DFT results

Q: What does r2SCAN+D3(BJ)-ATM give for the (001) surface of Zr2CuSi4 in Cmcm (9.2 Å film)?
A: The density of states N(E) averaged over approximately EF ± 0.2 eV is 0.431 states/eV per atom.

Q: What does r2SCAN+rVV10 give for CoNi2Sn4 in C2/m?
A: The density of states N(E) averaged over approximately EF ± 0.2 eV is 0.520 states/eV per atom.

Q: What does PBEsol give for a (001)-oriented slab of AlCu₂ (~8 Å thick ({0001} of the parent hexagonal lattice), outermost Al replaced by Ti)?
A: The density of states N(E) averaged over approximately EF ± 0.2 eV is 0.520 states/eV per atom.

Task: estimate the r2SCAN+rVV10 result for the (001) facet of AuNb₄ in C2/m (16.2 Å thick).
Answer: density of states N(E) averaged over approximately EF ± 0.2 eV 0.914 states/eV per atom

Q: What does r2SCAN+SOC give for the (10-10) surface of Ba2PdSn6 in P-3m1 (17.8 Å film)?
A: The density of states N(E) averaged over approximately EF ± 0.2 eV is 0.329 states/eV per atom.

Q: What does LDA give for a (11-20) film of NaTiS2 (about 10 Å thick, with Li for the outermost Na)?
A: The density of states N(E) averaged over approximately EF ± 0.2 eV is 0.583 states/eV per atom and the maximum local spin moment is 0.004 Bohr magnetons.

Q: What does r²SCAN give for a (010)-oriented slab of CoIr (~8 Å thick ({0001} of the parent hexagonal lattice), outermost Co replaced by Ni)?
A: The density of states N(E) averaged over approximately EF ± 0.2 eV is 1.193 states/eV per atom, the spin polarization around the Fermi energy is -5.69 % and the maximum local spin moment is 1.968 Bohr magnetons.

Task: estimate the HSE06 result for the (110) facet of Ta₅W₄ in I4/mmm (13.7 Å thick).
Answer: density of states N(E) averaged over approximately EF ± 0.2 eV 0.675 states/eV per atom